Calculated properties

crystal, space group, case, theory, remark, E_f [eV per atom]
BaSnS3, C2/m, -, DFT (PBEsol), -, -1.12
Ta3NbNi4Pt4, Pmm2, -, optB88-vdW, doubtful: it includes the strain energy of another functional's geometry, -0.51
SrBi2HfO6, R3, -, DFT (r2SCAN), -, -2.43
La3Co, Pnma, -, AM05, doubtful: it includes the strain energy of another functional's geometry, -0.01
Ag7AuAlGeSb, Cm, -, r2SCAN+rVV10, doubtful: it includes the strain energy of another functional's geometry, 0.04
FeRh5Ga4, P4/mmm, -, PET-OMat-S (machine-learned potential), -, -0.55
Sb2SeTe2, P-1, -, r2SCAN+D3(BJ), -, -0.18
RbCuTe3, C2/c, -, DFT (r2SCAN), -, -0.44
VMoB2, Pmc21, -, hybrid DFT (HSE06), -, -0.77
Au8Ag3Ga2, Cmmm, -, hybrid DFT (HSE06), doubtful: it includes the strain energy of another functional's geometry, -0.04
Ag3Cd2HgP3S12, C2, -, DFT (r2SCAN), -, -0.39
CsRbPtC2, P3m1, -, MACE-MPA-0 (machine-learned potential), -, -0.13
Mn4FeNi5, C2/m, -, DFT (r2SCAN), -, -0.23
Ca2Ir2In, P4/mbm, -, DFT (PBEsol), -, -0.34
Sc2Ni2Si, Immm, -, hybrid DFT (HSE06), doubtful: it includes the strain energy of another functional's geometry, -0.75
Mo2S3Te, Pmc21, "free-standing 2D crystal, 1 layer", rVV10, -, -0.66
ZrPtGe, Pnma, -, DFT (PBEsol), -, -1.06
Co2Rh4Ni5, P-1, -, DFT (PBEsol), -, 0.05
Na2LiNb3Rh3In3, Imm2, -, DFT (PBEsol), -, -0.12
CdMgHg2S3Se, Pm, -, DFT (r2SCAN), -, -0.68
RuB, I41md, -, optPBE-vdW, doubtful: it includes the strain energy of another functional's geometry, -0.22
La2Ru4Al3InB2, I4mm, -, OFR2, -, -0.60
Y2Sc3GaN6, C2/m, -, hybrid DFT (HSE06), -, -1.57
MgHfO3, R-3, -, SevenNet-l3i5 (machine-learned potential), -, -3.18